Calculated properties

We ran r2SCAN-D4//PBE0-D3(BJ) on the gas-phase reaction SiMe3(NC4H8) + HF → SiMe3F + pyrrolidine (NC4H8: pyrrolidino) (remark: not checked against measurements) and found that its ΔH_rxn at 298 K is -93.8 kJ mol⁻¹. We ran PW6B95-D3(BJ)//ωB97X-D3(BJ) on the gas-phase reaction CoCp(CO) + C6H5OH → CoH(OC6H5)Cp(CO) (second reactant: a molecular model of a phenolic hydroxyl; surface modeled: an oxidised carbon mask, or a resist) (remark: not checked against measurements) and found that its ΔrH(298 K) is 34.4 kJ mol⁻¹. We ran PW6B95-D3(BJ)//ωB97X-D3(BJ) on the ligand-exchange pathway from MoO2Cl2 + BH3 to MoH(O)2Cl + BH2Cl in the gas phase (remark: not checked against measurements) and found that its ΔrH(298 K) is 28.4 kJ mol⁻¹. We ran rev-vdW-DF2//PBE0-D3(BJ) on the gas-phase reaction Mo(CH2CHCHCH2)3 → Mo(CH2CHCHCH2)2 + CH2CHCHCH2 (remark: not checked against measurements; a ground state's spin is unsure) and found that its ΔrH(298 K) is 182.9 kJ mol⁻¹. We ran rev-vdW-DF2//PBE0-D3(BJ) on the gas-phase reaction SiBr2I2 → SiBr2 + I2 (remark: not checked against measurements) and found that its ΔrH(298 K) is 244.5 kJ mol⁻¹. When the gas-phase reaction CH3CH(CH3)NC(CH3)NC(CH3)CH3 → CH3CH(CH3)NCCH2 + CH3C(CH3)NH is calculated with ωB97M-V//PBE0-D3(BJ) (remark: not checked against measurements), the ΔrH(298 K) is 127.0 kJ mol⁻¹. When the gas-phase oxidative addition RhCp(CO) + CH3OH → RhH(CH3O)Cp(CO) is calculated with CCSD(T)//ωB97X-D3(BJ) (remark: the same calculation in ωB97M-V missed its lab check on transition metals' reaction enthalpies), the ΔrH(298 K) is -55.8 kJ mol⁻¹. We ran CCSD(T)//PBE0-D3(BJ) on the gas-phase reaction InH2(NiPr2) → InH + HNiPr2 (remark: not checked against measurements) and found that its ΔH_rxn at 298 K is 11.6 kJ mol⁻¹. When the gas-phase silylation reaction BCl3 + SiH4 → BCl2SiH3 + HCl is calculated with PBE0-D3(BJ)//ωB97X-D3(BJ) (remark: not checked against measurements), the ΔrH(298 K) is 86.8 kJ mol⁻¹. We ran RPBE//PBE0-D3(BJ) on the gas-phase reaction WCl3 → WCl2 + Cl (remark: a ground state's spin is unsure) and found that its ΔrH(298 K) is 413.6 kJ mol⁻¹. When the gas-phase reaction Ir(EtCp)(chd) → Ir(chd) + EtCp (chd: 1,3-cyclohexadiene) is calculated with r2SCAN+rVV10//PBE0-D3(BJ) (remark: not checked against measurements), the ΔrH(298 K) is 494.1 kJ mol⁻¹. We ran CCSD(T)//ωB97X-D3(BJ) on the gas-phase reaction MoOF4 + SiCl(OSiH3)3 → MoOClF3 + SiF(OSiH3)3 (second reactant: a molecular model of a chloride; surface modeled: silica) (remark: not checked against measurements) and found that its ΔrH(298 K) is -39.5 kJ mol⁻¹. When the ligand-exchange pathway from Rh(CH2CHCH2)3 + Al(C2H5)3 to Rh(CH2CHCH2)2(C2H5) + Al(CH2CHCH2)(C2H5)2 in the gas phase is calculated with ωB97M-V//ωB97X-D3(BJ) (remark: not checked against measurements), the ΔrH(298 K) is 43.9 kJ mol⁻¹, the reaction free energy ΔG at 100 °C and 1 bar is 42.4 kJ mol⁻¹, the reaction free energy ΔG at 200 °C and 1 bar is 41.4 kJ mol⁻¹, the reaction free energy ΔG at 300 °C and 1 bar is 40.4 kJ mol⁻¹ and the reaction free energy ΔG at 400 °C and 1 bar is 39.3 kJ mol⁻¹. When the gas-phase reaction AlH2(N(CH3)2) → AlH2(CH3NCH2) + H is calculated with PBE0-D3(BJ) (remark: not checked against measurements), the ΔrH(298 K) is 363.1 kJ mol⁻¹ and the ΔS_rxn (298 K, 1 bar) is 130 J/(mol K). When the gas-phase reaction Al(CH3CH(CH2)CH3)2F → AlF + CH3CH(CH3)CH2CH2CH(CH3)CH3 is calculated with CCSD(T)//PBE0-D3(BJ) (remark: not checked against measurements), the ΔrH(298 K) is 75.3 kJ mol⁻¹. When the gas-phase reaction GaMe2(OiPr) + HF → GaMe2F + iPrOH is calculated with ωB97M-V//PBE0-D3(BJ) (remark: not checked against measurements), the ΔH_rxn at 298 K is -37.8 kJ mol⁻¹, the ΔG (298 K, 1 bar) is -47 kJ mol⁻¹, the ΔG (500 K, 1 bar) is -55 kJ mol⁻¹ and the ΔG (700 K, 1 bar) is -63 kJ mol⁻¹.